Computed values

SG4 predicts that orthorhombic Ca2Zn4AlSn3 (C222, No. 21) (remark: doubtful) has an alloy formation enthalpy from the I4/mmm parent compounds CaZn2Al2 and CaZn2Sn2 of 4.096 meV per atom.